Calculated properties

thermal ALD of Cu on Cu(111) from [Cu(Me-amd)]2, then O3 (doses: 10 Pa for 2 s then 100 Pa for 10 s, with 5 s purges, Me-amd: N,N'-dimethylacetamidinate) was studied in a mean-field microkinetic model on r2SCAN+rVV10//rev-vdW-DF2 (worse than guessing on published processes) (remark: this model missed its lab check; the growth of metal is probably false, as such processes give oxides; the precursor already loosens a ligand as it lands; the model has no sink for the precursor's carbon, so any that stays limits growth; saturation is unsure, as dense layers rebuild the surface; unlimited, CVD-like growth from an endless supply of gas), where its net number of Cu atoms deposited per unit area per cycle at 300 °C equals 32000 atoms/nm².
the gas-phase ligand exchange GeH(CH2CH3)3 + Zn(C2H5)2 → Ge(CH2CH3)4 + ZnH(C2H5) was studied in ωB97X-D3(BJ), where its ΔS‡(298 K, 1 bar) relative to separated reactants on the singlet surface equals -201.9 J/(mol K) and its zero-point energy correction to the activation enthalpy from separated reactants (singlet pathway) equals 1.1 kJ mol⁻¹.
The reaction O-H* + NbF5 → O-NbF4* + HF (first ligand exchange) on α-cristobalite SiO2(101) with 4.9 single silanols per nm² (1.63 nm² cell) was studied in HSE06-D3(BJ)//r2SCAN+rVV10 with a ωB97M-V cluster correction (remark: r2SCAN+rVV10 missed its lab check on barriers; the path ends above the lowest product, and the step's own rise may be far lower), where its overall energy barrier including desorption (largest rise from any state to a subsequent one) equals 1.11 eV.
A defect pair of a Sc atom occupying a Hf lattice site and a H interstitial defect (Sc_Hf–H_i) in m-hafnium oxide (ground-state configuration in each charge state) was studied in DD-r2SCAN (remark: not checked against measurements), where its Ω_rel at q = 0 equals -0.1 Å^3, its rate of change of formation energy with (001) in-plane biaxial tensile strain at charge 0 equals -44 meV/% and its ∂E_form/∂ε for [100] uniaxial loading with free lateral relaxation, tensile strain positive, charge 0 equals -16 meV/%.
Within r2SCAN ΔSCF, a defect pair of a Li atom occupying a Zn lattice site and a missing Zn atom (Li_Zn–v_Zn) in zinc selenide (charge -1, atom: Se with 1 Se at 2.43 Å and 2 Zn at 2.49 Å, 1.9 Å from the defect) (remark: such values missed their lab check, which had only other elements) is found to have an initial-state contribution to the Se 3d core-level shift relative to the perfect crystal of 0.42 eV.
Within G0W0@ωB97X-D3(BJ)//ωB97X-D3(BJ), gaseous SnCl2(NEtMe) (name: dichloro(ethylmethylamido)tin) (remark: not checked against measurements) is found to have a binding energy of occupied level 1 counted down from the HOMO, degenerate levels counted once of 8.9 eV, a binding energy of occupied level 2 counted down from the HOMO, degenerate levels counted once of 10.5 eV, a binding energy of occupied level 3 counted down from the HOMO, degenerate levels counted once of 10.5 eV, a binding energy of occupied level 4 counted down from the HOMO, degenerate levels counted once of 10.8 eV, a binding energy of occupied level 5 counted down from the HOMO, degenerate levels counted once of 11.1 eV and a binding energy of occupied level 6 counted down from the HOMO, degenerate levels counted once of 11.2 eV.
Within DD-PBE0 on HSE06 geometries, a defect pair of a C atom occupying an O lattice site and a Ga atom occupying a Zr lattice site (C_O–Ga_Zr) in m-zirconia (charge 0, spin 1/2, on the O site with 3 Zr at a mean 2.09 Å, about C1 symmetry, nucleus: C with 1 O at 1.43 Å, 1 Ga at 1.92 Å and 2 Zr at 2.21 to 2.76 Å, part of the defect and with the most spin) (remark: this charge is never the stable one) is found to have an isotropic ¹³C hyperfine coupling constant of 95.8 MHz, a dipolar part of the ¹³C hyperfine interaction, (A∥ − A_iso)/2 of 66.3 MHz and an atomic spin population (Voronoi partitioning) of 0.718 electrons.
a substrate-free Hf0.5Zr0.5O2 film 6 cation layers thick, cut parallel to the (101) plane of the tetragonal P42/nmc crystal (indexed on a 3.6 × 3.6 × 5.2 Å cell, Hf and Zr in alternate planes, with 2 H2O taken up on each face, doped with 2 Y for Hf and 1 O vacancy per 45 Å² cell, dopants in the second cation layer at the face with the higher vacuum level before doping) was studied in r2SCAN+rVV10 (remark: not checked against measurements; sensitive to the arrangement of H), where its change in the vacuum-level step ΔE_vac due to doping (high-E_vac minus low-E_vac surface, labeled before doping) equals 0.43 eV.